HSE06 predicts that Zn-site Ga neighboring Zn-site Al in O1 Zn1 has a total magnetization for charge state q = +2 of 0 Bohr magnetons. HSE06 predicts that monoclinic Ca2 O8 Ru3 (110) [C2/m, No. 12] (O-terminated, with O and Ca beneath, from the bulk band edges) has an electron affinity of 3.67 eV. HSE06 predicts that C-site N in tetragonal B2 C2 Ca1 [I4/mcm, No. 140] has a trap level E_t − E_v (+/0) of 0.97 eV and a trap depth E_c − E_t (+/0) of 0.03 eV. r2SCAN+rVV10 gives BaSrPtZn [R3m] an exfoliation energy per unit area of 39.1 meV Å⁻², an exfoliation energy E_exf of 167 meV/atom, a single-layer electronic density of states at the Fermi energy of 0.83 per eV per atom, a ΔV_vac across the monolayer of 0.10 eV and a net magnetic moment of the monolayer of 0.19 μB per formula unit. r²SCAN gives tetragonal C4 Nb1 Ti4 (001) [I4/m, No. 87] (C4 Nb1 Ti4-terminated, with C4 Nb1 Ti4 beneath) a workfunction of 3.92 eV. HSE06 predicts that O-site F in tetragonal O4 Si1 Zr1 [I4₁/amd, No. 141] (remark: the host may rearrange around F_O(-1)) has a metastable trap level E_t − E_v (0/-) of 5.05 eV and a metastable trap depth E_c − E_t (0/-) of 1.40 eV. r²SCAN predicts that orthorhombic B4 La2 Rh5 (001) [Fmmm, No. 69] (terminated by 3 Rh, with 2 B beneath) has a workfunction of 4.40 eV. r2SCAN with HSE06 band edges predicts that Si on Zn's site in Zn2Si2SbAs3 [C2] (remark: further charges may be stable) has a FWHM at 300 K of the luminescence from hole capture by a centre of charge +1 of 0.29 eV. r2SCAN with HSE06 band edges gives Fe on Ga's site in CdGa4As4S [R3m] (site 3a at 0 0 0.6) a trap level E_t − E_v (0/-) of 0.52 eV and a trap depth E_c − E_t (0/-) of 0.72 eV. HSE06 gives orthorhombic Ga1 Mg1 O4 V1 (001) [Imma, No. 74] (Ga-terminated, with V₂O₄ beneath, from the bulk band edges) an electron affinity of 2.61 eV. PBE0 gives P on Si's site next to Y on Hf's site in HfSiO4 [I41/amd] an association energy ((P_Si–Y_Hf)⁺ from P_Si⁺ + Y_Hf⁰, isolated defects minus complex) of 0.19 eV, an association energy ((P_Si–Y_Hf)⁰ from P_Si⁺ + Y_Hf⁻, isolated defects minus complex) of 0.49 eV and an association energy ((P_Si–Y_Hf)²⁻ from P_Si⁻ + Y_Hf⁻, isolated defects minus complex) of 0.00 eV. HSE06 gives As-site O neighboring an As-on-Ga antisite in As1 Ga1 a trap level E_t − E_v (+/-) of 1.24 eV and a trap depth E_c − E_t (+/-) of 0.11 eV. r2SCAN with HSE06 band edges gives a missing Li atom in rhombohedral LiNbO₃ [R3c, No. 161] a number of unpaired spins in charge state +2 of 1, a number of unpaired spins in charge state +1 of 0.00 and a number of unpaired spins in charge state -1 of 0.00. r2SCAN with HSE06 band edges gives Bi-site Zr in high-temperature monoclinic BiPO₄ a ZPL energy for hole capture by the 0 charge state of 3.49 eV, a relaxation energy for hole capture in charge state 0 of 1.63 eV, an average phonon energy for hole capture in charge state 0 of 39 meV, a classical barrier ΔE_b for non-radiative hole capture in the 0 charge state of 0.53 eV, a photoluminescence peak energy for radiative recombination of a valence-band hole with the defect in charge state 0 of 1.85 eV and a FWHM at 300 K of the luminescence from hole capture by a centre of charge 0 of 0.74 eV. r2SCAN with HSE06 band edges predicts that N on C's site in B2CS [I-42d] (in the growth that favours it most) has a defect formation energy at the valence band maximum (q = +1) of 0.71 eV, a defect formation energy at the valence band maximum (q = 0) of 2.86 eV and a defect formation energy at the valence band maximum (q = -1) of 5.74 eV. r²SCAN predicts that the (100) surface of zinc-blende MnSe [F-43m] (ending in half a plane of Mn over Se, from the bulk band edges) has an E_vac − E_VBM of 7.26 eV. r²SCAN predicts that a substitutionally disordered alloy of V₁.₅Nb₀.₅CAs [P6₃/mmc, No. 194] has a formation energy per atom of -0.62 eV per atom. r2SCAN with HSE06 band edges predicts that Sn on In's site in Cu2InGaS4 [I-4] has a FWHM at 300 K of the luminescence from hole capture by a centre of charge 0 of 0.37 eV. r2SCAN with HSE06 band edges predicts that S-site F in tetragonal Cu1 In1 S4 Si1 [I4̄, No. 82] (Δμ at the growth limit of lowest defect ΔH_f) has a defect formation energy at the valence band maximum (q = +1) of -0.17 eV, a defect formation energy at the valence band maximum (q = 0) of 1.51 eV, a defect formation energy at the valence band maximum (q = -1) of 3.49 eV, a defect formation energy at the valence band maximum (q = -2) of 6.72 eV and a defect formation energy at the valence band maximum (q = -3) of 9.48 eV. r²SCAN predicts that rhombohedral Ba2 La2 O12 W2 Zn1 (011̄2) [R3̄, No. 148] (O-terminated, with La beneath) has an out-of-plane displacement of outer oxygen atoms (positive away from the slab centre) of -0.20 Å. r2SCAN+rVV10 with HSE06 band edges predicts that a missing W atom in orthorhombic Mo1 S4 W1 [Amm2, No. 38] (remark: further charges may be stable) has a number of unpaired spins in charge state 0 of 0.00, a number of unpaired spins in charge state -1 of 1, a number of unpaired spins in charge state -2 of 2 and a number of unpaired spins in charge state -3 of 1. HSE06 gives Ge vacancy in α-quartz GeO2 [P3121] (remark: v_Ge(-4) may not be converged; v_Ge can rearrange into a lower defect) a metastable trap level E_t − E_v (3-/4-) of 4.19 eV and a metastable trap depth E_c − E_t (3-/4-) of 1.27 eV. r²SCAN predicts that orthorhombic O6 Pt3 Zn1 [Cmmm, No. 65] has an energy above the hull (EAH) of 0.0 meV/atom, a cohesive energy of 4.41 eV per atom, a D_calc of 11.06 g/cm3 and a formation energy with SOC of -0.865 eV per atom. r2SCAN+rVV10 gives the (001) surface of Ca5Sb2As2 [Cmce] (ending in 2 Ca over Sb, from the bulk band edges) an E_vac − E_VBM of 3.01 eV.